When YAlSi (P-6m2) is calculated with r²SCAN+rVV10, the theoretical density is 4.00 g/cm³, the signed distance to the hull of all other phases (positive above) is 11 meV per atom, the E_coh per atom is 4.98 eV/atom and the density of states at the Fermi level is 0.12 per eV per atom.